DFT results

1. Ga2Al2SnO8 in No. 12: GGA-PBEsol E_form -2.36 eV/atom
2. PtRuGeSi in No. 26: r2SCAN meta-GGA (remark: doubtful: it includes the strain energy of another functional's geometry) E_form -0.54 eV/atom
3. Pt5SSe6Te3 in No. 156: r2SCAN+rVV10 (remark: doubtful: it includes the strain energy of another functional's geometry) E_form -0.41 eV/atom
4. B4NSb3 in No. 25: GGA-PBE E_form 0.53 eV/atom